diamond cubic Si [Fd-3m], substitutional Ge paired with a Cl interstitial, charge +1, atom: Ge with 4 Si at 2.36 to 2.41 Å, part of the defect by HSE06 ΔSCF on r2SCAN geometries (remark: such values missed their lab check; one k-point can split like atoms by about 0.3 eV) -> Ge 2p XPS chemical shift vs. Ge on the Si site (q = 0) 0.33 eV
amorphous InGaZnO4 of low density (5.24 g/cm³), O atom (bonded to 1 In and 2 Ga; 3.10 Å from the defect) at an O vacancy (charge 0; the missing O was bonded to 2 Ga and 1 Zn; nearest metals Ga at 1.5 Å, Ga at 1.6 Å, Zn at 1.9 Å, Zn at 3.1 Å and Ga at 3.7 Å) by DFT-r2SCAN (remark: not checked against measurements; a learned potential made the glass; with the core hole its sign may differ) -> initial-state O 1s core-level shift (CLS) from the mean O binding energy in the defect-free film 0.60 eV, O 1s binding energy shift in the initial-state approximation, relative to the same atom without the defect -0.11 eV
amorphous SiO2 with a methylated surface, used as a model of SiOCH, having 2.8 Si-CH3 and 1.4 OH per square nanometer, reaction OH* + MeSO3H → O3SMe* + H2O (MeSO3H = methanesulfonic acid), slab cell with a surface area of 1.45 nm² by ωB97M-V//r2SCAN+rVV10 (remark: not checked against measurements; one patch of a glass that a learned potential made; the slab may have a lower form) -> reaction energy with the products still adsorbed, referenced to the separated reactants -0.69 eV, reaction energy including product desorption, relative to the separated reactants -0.31 eV, E_des of the gaseous product 0.37 eV
separation of gas-phase Pd(PF3) into neutral Pd and PF3 fragments by CCSD(T)//ωB97X-D3(BJ) (remark: not checked against measurements) -> bond dissociation energy D_0 2.07 eV
W at the Σ5 (001) twist grain boundary in bcc Mo, substituting for Mo, 2.01 solute atoms per nm² by r2SCAN + Landauer transport (remark: this method missed its lab check on pure metals' clean boundaries; the solute hardly binds there; the solute's site lies off the boundary plane; may not be converged) -> increase in resistance-area product over the clean boundary 0.020 fΩ m², resistance–area product (RA) 1.14 fΩ m², 1 − T̄ (T̄ = mean electron transmission probability) 58.4 %, Landauer conductance divided by cross-sectional area 0.5140 ×10¹⁵ S/m²
gas-phase reaction Bi(SiH3)Cl2 → BiCl2 + SiH3 by a collision-limit estimate on ωB97M(2)//PBE0-D3(BJ) (remark: not checked against measurements) -> log10 of an upper bound on the high-pressure rate constant in s⁻¹ at 200 °C -4.3, log10 of an upper bound on the high-pressure rate constant in s⁻¹ at 300 °C -0.4, log10 of an upper bound on the high-pressure rate constant in s⁻¹ at 400 °C 2.3
gas-phase ion-pair formation e⁻ + AlMe(tBu) → Al(tBu)⁺ + CH3⁻ + e⁻ by CCSD(T)//ωB97X-D3(BJ) (remark: not checked against measurements) -> thermodynamic threshold energy at 0 K 8.92 eV
YAu3 [Pmmn], r2SCAN structure, axes a < c < b by r2SCAN + spin-orbit coupling -> average Fermi velocity 7.32 ×10⁵ m/s